{"compound": "orthorhombic hafnium vanadium silicide (HfVSi4)", "space_group": "Amm2", "system": "(010) surface, 3.6 Å film", "method": "MACE-MPA-0 (machine-learned potential)", "surface energy [J/m²]": 1.71}
{"compound": "orthorhombic intermetallic CoNiCu(110) surface", "space_group": "Imm2", "system": "10.1 Å film", "method": "DFT-PBEsol", "net magnetic moment [μB per atom]": 0.77}
{"compound": "elemental ruthenium", "system": "slab cut parallel to the (0001) plane, about 8 Å thick", "method": "vdW-DF", "work function [eV]": 4.77}
{"compound": "monoclinic bismuth arsenide(100) surface", "space_group": "C2/m", "system": "14.4 Å film", "method": "DFT-PBEsol", "surface energy [J/m²]": 0.29}